Calculated properties

According to DFT-LDA, the PdAuSnSb (11-20) surface (P3m1) (6.3 Å thick film) (remark: doubtful: it includes the strain energy of another functional's geometry) has a surface energy of 0.98 J/m2.

According to DFT (PBEsol), the (001) surface of ScFe4Si2 (P42/mnm) (5.6 Å film) has a surface energy of 2.81 J/m2.

According to DFT-LDA, the Rh2Ga2Ge (10-10) surface (P-3m1) (14.3 Å thick film) (remark: doubtful: it includes the strain energy of another functional's geometry) has a surface energy of 1.74 J/m2.

At the SOGGA level, the Ti2Ni2Ga (100) surface (P4/mbm) (10.0 Å thick film) (remark: doubtful: it includes the strain energy of another functional's geometry) shows a surface energy of 2.53 J/m2.

At the HSE06 hybrid DFT level, the (001) surface of Hf2TiNi2 (Immm) (4.2 Å film) (remark: doubtful: it includes the strain energy of another functional's geometry) shows a surface energy of 2.37 J/m2.

At the AM05 level, the TaPt2 (110) surface (I4/mmm) (11.9 Å thick film) (remark: doubtful: it includes the strain energy of another functional's geometry) shows a surface energy of 2.22 J/m2.

According to r2SCAN+D3(BJ), the Y3Sc2InN6 (100) surface (C2/m) (10.0 Å thick film) has a surface energy of 2.77 J/m2.

According to r2SCAN meta-GGA, the V2WCr3 (100) surface (Cmmm) (8.3 Å thick film) has a surface energy of 3.32 J/m2.

At the DFT (PBEsol) level, the LaIr4B4 (001) surface (P4_2/n) (7.9 Å thick film) shows a surface energy of 2.29 J/m2.

At the r2SCAN+SOC level, the (010) surface of Ba3In2Ge2 (Immm) (10.1 Å film) (remark: doubtful: it includes the strain energy of another functional's geometry) shows a surface energy of 0.69 J/m2.

According to r2SCAN meta-GGA, the aluminum arsenate (100) surface (Cmmm) (6.0 Å thick film) has a surface energy of 2.21 J/m2.

At the DFT (PBEsol) level, the Hf4SbAs2P (11-20) surface (P-6m2) (9.4 Å thick film) shows a surface energy of 1.64 J/m2.

According to HSE06 hybrid DFT, the Ru5Rh (11-20) surface (P-6m2) (6.7 Å thick film) (remark: doubtful: it includes the strain energy of another functional's geometry) has a surface energy of 3.57 J/m2.

According to PBEsol+SOC, the (001) surface of HfFe4Ge6 (I-42m) (4.3 Å film) (remark: doubtful: it includes the strain energy of another functional's geometry) has a surface energy of 1.85 J/m2.

According to DFT (PBEsol), the (001) surface of MoCo8 (I4/mmm) (3.5 Å film) has a surface energy of 3.04 J/m2.

According to r2SCAN meta-GGA, the BaIn2Ir4Sn4 (100) surface (I-42m) (10.6 Å thick film) has a surface energy of 1.66 J/m2.